Calculations on Y6RhAl2 (P-62m) with r2SCAN meta-GGA yield a L* of 73, an a* coordinate in CIELAB color space of 1, a CIELAB b* (+ yellow, − blue) of -1 and a CIELAB chroma of 2.
With r2SCAN meta-GGA, we obtain for FePd4Cu3 (#123) a log-log slope of magnetic moment versus volume of 0.20 and an inverse volume compressibility of 175 GPa.